First-principles data

Calculations on randomly located nitrogen interstitial defects (N_i) in WSi₂ (#139) (mean over directions with stationary atoms, 3.2 defects for every 100 sites of the host lattice) with PBEsol + Kubo-Greenwood (remark: not checked against measurements; over 15% unsure, as the sampled cells differ; the extrapolation to zero broadening is over 20% unsure; the cells have too few levels near the Fermi level for a sure extrapolation; the host has few or slow carriers, so it may be off severalfold) yield a residual electrical resistivity of 227 μΩ cm and a residual electrical resistivity normalized by defect concentration of 72 μΩ cm per % of sites.
With r2SCAN + Kubo-Greenwood on PBEsol geometries, we obtain for RuSi as a non-crystalline solid (quenched from the liquid, stationary atoms) (remark: this method missed its lab check on glasses; the true value may be far higher, owing to localization; a learned potential made the glass) a residual electrical resistivity of 407 μΩ cm.
With r2SCAN + Kubo-Greenwood on PBEsol geometries, we obtain for randomly located oxygen interstitial defects (O_i) in Mo (#229) (mean over directions with stationary atoms, 12.0 defects for every 100 sites of the host lattice) (remark: not checked against measurements) a residual electrical resistivity of 77.4 μΩ cm and a residual electrical resistivity normalized by defect concentration of 6.5 μΩ cm per % of sites.
Calculations on randomly placed Al vacancies in IrAl (Pm-3m) (2.8 per 100 lattice sites, or 6% of the Al sites, atoms at rest, averaged over directions) with PBEsol + Kubo-Greenwood (remark: not checked against measurements; over 15% unsure, as the sampled cells differ; the extrapolation to zero broadening is over 20% unsure; the cells have too few levels near the Fermi level for a sure extrapolation; may be somewhat high, as the method gives the perfect crystal a resistivity too; spin-orbit coupling, which is left out, would probably raise it) yield a residual electrical resistivity of 10.7 μΩ cm and a residual electrical resistivity normalized by defect concentration of 3.8 μΩ cm per % of sites.
With LDA + Kubo-Greenwood on PBEsol geometries, we obtain for randomly distributed S_C substitutional defects in TaC (#225) (mean over directions with stationary atoms, defect-to-lattice-site ratio 12.0:100, or 24% of the carbon positions) (remark: not checked against measurements) a residual electrical resistivity of 96.2 μΩ cm and a residual electrical resistivity normalized by defect concentration of 8.0 μΩ cm per % of sites.
With LDA + Kubo-Greenwood on PBEsol geometries, we obtain for randomly placed Al atoms on Rh sites in Rh (Fm-3m) (5.8 per 100 lattice sites, atoms at rest, averaged over directions) (remark: not checked against measurements) a residual electrical resistivity of 19.8 μΩ cm and a residual electrical resistivity normalized by defect concentration of 3.4 μΩ cm per % of sites.
Calculations on randomly placed Ir vacancies in IrSi (Pnma) (6.0 per 100 lattice sites, or 12% of the Ir sites, atoms at rest, averaged over directions) with r2SCAN + Kubo-Greenwood on PBEsol geometries (remark: not checked against measurements; over 15% unsure, as the sampled cells differ; the true value may be far higher, owing to localization; part may come from the host's own distortion) yield a residual electrical resistivity of 305 μΩ cm and a residual electrical resistivity normalized by defect concentration of 51 μΩ cm per % of sites.
Calculations on Ir₈₀N₂₀ as a non-crystalline solid (quenched from the liquid, stationary atoms) with r2SCAN + Kubo-Greenwood on PBEsol geometries (remark: this method missed its lab check on glasses; some light atoms bonded to each other; a learned potential made the glass) yield a residual electrical resistivity of 120 μΩ cm.